Crystal & Symmetry & System & Functional & Remark & Result \\
\hline
Al1 As1 & No. 216 & recoiling Al atom, struck atom coordinated to 4 As, 144 atoms per cell, 0 K, momentum transfer along [0.34 0.92 -1], 49° off the direction to a bonded atom, Al lying 3.9 Å downrange at a lateral offset of 1.0 Å & r²SCAN molecular dynamics & not checked against measurements & excess energy of the relaxed damaged cell over the undamaged cell following a recoil of 9.95 eV 5.43 eV \\
Hf1 O2 & - & recoiling O atom, monoclinic baddeleyite, a < b < c, β = 99°, bonded to 4 Hf, 192-atom supercell at 0 K, recoil along [1 0.58 -0.25], 31° from pointing at a bonded neighbour, impact parameter 1.0 Å to the O atom 2.8 Å ahead & r²SCAN molecular dynamics & not checked against measurements & excess energy of the relaxed damaged cell over the undamaged cell following a recoil of 35.7 eV 5.34 eV \\
MoS2 & - & recoiling S atom, 2H polytype, bonded to 3 Mo, 150-atom cell at 0 K, at r2SCAN+rVV10's lattice, kicked about 3° off the line of one of its bonds, towards that neighbour, 3° from pointing at a bonded neighbour, 47° from the c axis, on a line that passes 0.1 Å from the Mo atom 2.4 Å ahead, one trajectory after a recoil of 24.8 eV & RPBE on r²SCAN geometries & not checked against measurements & total formation energy of the relaxed residual defects 5.89 eV \\
N2 O1 Si2 & - & recoiling N atom, sinoite structure, c < b < a, PKA bonded to 3 Si, 200-atom supercell, 0 K, recoil away from a neighbor about 3° off their bond axis, 60° from the direction to a bonded neighbor, 14° from the c axis, impact parameter 1.1 Å with the N atom 2.5 Å ahead, single trajectory, PKA energy 15.7 eV & PBEsol on r²SCAN geometries & not checked against measurements & total formation energy of the relaxed residual defects 8.12 eV \\
Sb2 Te3 & - & recoiling Sb atom, tetradymite, 6 × Te coordination, 140-atom box at 0 K, r2SCAN+rVV10 equilibrium lattice, recoil about 3° off [0001] and 53° off a bond, impact parameter 2.2 Å to the Te atom 4.8 Å downstream, one 4.38 eV trajectory & r2SCAN & not checked against measurements & total formation energy of the relaxed residual defects 1.10 eV \\
InGaAs2 & - & recoiling As atom, CuAu-ordered zinc blende structure, bonded to 2 Ga and 2 In, 144-atom cell at 0 K, kicked along [-1 0.89 0.53], 12° from pointing at a bonded neighbour, on a line that passes 0.5 Å from the Ga atom 2.4 Å ahead, one trajectory after a recoil of 10.9 eV & RPBE on r²SCAN geometries & not checked against measurements & total formation energy of the relaxed residual defects 3.89 eV \\
GaN & P63mc & recoiling Ga atom, wurtzite structure, bonded to 4 N, 192-atom cell at 0 K, kicked along [-0.52 1 -0.48 0.13], 41° from pointing at a bonded neighbour, on a line that passes 0.5 Å from the Ga atom 3.2 Å ahead & r²SCAN molecular dynamics & not checked against measurements & excess energy of the relaxed damaged cell over the undamaged cell following a recoil of 46.9 eV 15.82 eV; excess energy of the relaxed damaged cell over the undamaged cell following a recoil of 51.4 eV 8.26 eV \\
Ga1 P1 & No. 216 & recoiling Ga atom, E_PKA = 14.3 eV, one run, T = 0 K, 144 atoms, CN = 4 (P), initial velocity ≈3° off [110] and 38° off the PKA→bonded neighbor vector, impact parameter b = 0.2 Å to Ga 3.9 Å ahead & RPBE on r²SCAN geometries & not checked against measurements & total formation energy of the relaxed residual defects 5.65 eV \\
Se2 W1 & - & recoiling W atom, 2H, 6-fold Se-coordinated PKA, 150 atoms, T = 0 K, r2SCAN+rVV10 lattice constants, PKA direction [-1 0.52 0.48 0.11] at 36° to a bond, impact parameter 0.9 Å on the W atom 3.2 Å ahead, one run, E_PKA = 51.4 eV & PBEsol on r²SCAN geometries & not checked against measurements & total formation energy of the relaxed residual defects 6.28 eV \\
Al1 Sb1 & No. 216 & recoiling Al atom, one simulation of a primary knock-on atom with 4 bonds to antimony, 0 K cell of 144 atoms, launched with 14.3 eV roughly 3° off [100] and 53° from head-on toward a bonded neighbor, launch line passing 2.0 Å from the antimony atom 4.7 Å ahead & PBEsol on r²SCAN geometries & not checked against measurements; run without spin, though a magnetic state lies lower & total formation energy of the relaxed residual defects 3.81 eV \\
Al2 O3 & - & recoiling Al atom, corundum phase, site bonded to 6 oxygen atoms, 190-atom box at 0 K, one simulation with 39.1 eV transferred to the atom, knock-on in the [0.22 -0.47 0.25 1] direction, 41° from head-on with a bonded neighbor, initial line of flight missing the aluminum atom 2.6 Å ahead by 0.7 Å & HSE06 on r²SCAN geometries & not checked against measurements & total formation energy of the relaxed residual defects 3.57 eV \\
B1 N1 & No. 216 & recoiling B atom, E_PKA = 27.1 eV, one run, T = 0 K, 184 atoms, CN = 4 (N), initial velocity ≈3° off [110] and 38° off the PKA→bonded neighbor vector, impact parameter b = 0.1 Å to B 2.5 Å ahead & HSE06 on r²SCAN geometries & not checked against measurements & total formation energy of the relaxed residual defects 14.42 eV \\